Calculated properties

Task: estimate the r2SCAN result for orthorhombic Au4Sr3Ba3 [No. 38].
Answer: shear modulus 11.6 GPa, Young's modulus 30.7 GPa, Poisson's ratio (μ) 0.32, mass density 6.94 g/cm³, K 28.7 GPa and universal elastic anisotropy (AU) 0.33